body-centered cubic Ti: calculated and measured properties

Band gap
- calculated, PBE+SOC: 0.00 eV
- calculated, GGA-PBE: 0.00 eV
- calculated, RPBE: 0.00 eV
- calculated, vdW-DF-cx: 0.00 eV
- calculated, optB86b-vdW: 0.00 eV
- calculated, r²SCAN: 0.00 eV
- calculated, GGA-PBEsol: 0.00 eV
- calculated, r²SCAN+D3(BJ)-ATM: 0.00 eV
- calculated, HSE06: 0.00 eV
- calculated, LDA (VWN)+SOC: 0.00 eV
- calculated, LDA: 0.00 eV
- calculated, SCAN: 0.00 eV
- calculated, revPBE: 0.00 eV
- calculated, optB88-vdW: 0.00 eV
- experiment: 0 eV (β (bcc), metallic, no gap)

Density
- calculated, r²SCAN: 4.615 g/cm³
- calculated, GGA-PBE: 4.61 g/cm³
- calculated, LDA: 5.03 g/cm³
- calculated, GGA-PBEsol: 4.817 g/cm³
- experiment: 4.35 g/cm³ (β, high-temperature phase, first solid formed on freezing)
- experiment: 4.32 g/cm³ (β, bcc, high-temperature phase, actual measurement temperature unclear)
- experiment: 4.31 g/cm³ (β, cubic)
- experiment: 4.4 g/cm³ (β, bcc, high-temperature phase)

Shear modulus
- calculated, SevenNet-0 (machine-learned potential): 7.1 GPa
- calculated, r²SCAN: 12.24 GPa
- calculated, r²SCAN+rVV10: 10.96 GPa
- experiment: 15.3 GPa (β (bcc), 1273 K, average computed from measured single-crystal constants)